Calculated properties

Pt3PdFe3 [R3] | EAM (force field) (remark: without LO-TO splitting) | highest Γ-point phonon frequency 233 cm-1
Cd$_{3}$Sb$_{2}$ [Pn$\bar{3}$m] | DFT-PBEsol (remark: without LO-TO splitting) | highest Γ-point phonon frequency 130 cm-1